Computed values

[PBEsol + spin-orbit coupling + Landauer transport] Σ33 (441)[1-10] symmetric tilt grain boundary in bcc Ta (remark: the same calculation in r2SCAN missed its lab check; may depend on the cell's size): resistance–area product (RA) = 0.731 fΩ m², mean reflection coefficient for electrons = 56.1 %, areal Landauer conductance = 0.7684 ×10¹⁵ S/m²
[r2SCAN + Landauer transport] the (50-53) twin boundary in WC-type TaN (remark: this method missed its lab check on pure metals' clean boundaries; a lower structure may exist; sensitive to the cell, as the crystal has few channels): resistance–area product (RA) = 108 fΩ m², mean reflection coefficient for electrons = 78.0 %, areal Landauer conductance = 0.007216 ×10¹⁵ S/m²